Calculated properties

r²SCAN+D3(BJ) predicts that orthorhombic MgCdZn₂Se₄ (Amm2) has an εs of 8.8.